cubic AlSb (F-43m, #216) by AFQMC on cohesion (against r2SCAN+rVV10) => correction by AFQMC to the cohesive energy -0.02 eV per atom
orthorhombic Y2ZnSi3 (130) surface (Fddd, #70) by r2SCAN => work function 4.11 eV
Th5PSe4 (I4/m) by r2SCAN => bulk modulus 106 GPa
tetragonal Sc2AsO2 (I4/mmm, #139) by r2SCAN => formation energy -2.80 eV per atom